ZrAuCu (P-6m2), (11-20) surface, 13.4 Å film by HSE06 hybrid DFT -> DOS near E_F (about ±0.2 eV) 0.616 states/eV per atom
rhombohedral CoNi2Cu (11-20) (#166), t_film = 4.9 Å by BEEF-vdW -> DOS near E_F (about ±0.2 eV) 1.140 states/eV per atom, degree of spin polarisation around E_F -70.39 %, highest spin moment of any atom 1.915 μB
MgIrGe (P4/nmm) by DFT (PBEsol) -> DOS near E_F (about ±0.2 eV) 0.406 states/eV per atom, Voigt–Reuss–Hill shear modulus 47.96 GPa, Young's modulus (Voigt–Reuss–Hill average) 126.6 GPa, elastic constant C11 206.2 GPa, elastic constant C12 88.01 GPa, elastic constant C13 68.18 GPa
cubic TaO (#221) by r2SCAN-L -> DOS near E_F (about ±0.2 eV) 0.288 states/eV per atom